First-principles data

- BeCN₂ (Fddd): r²SCAN mass density 1.72 g cm⁻³, cohesive energy of the solid 5.75 eV atom⁻¹
- In₂Se₃ (R3̄c): r²SCAN+rVV10 mass density 6.08 g cm⁻³, cohesive energy of the solid 3.33 eV atom⁻¹, N(EF) 0.006 per eV per atom; vs lab value: In2Se3 (phase not stated): density 5.67 g/cm³ (300 K), cohesive energy 3.05 eV per atom (heats of formation)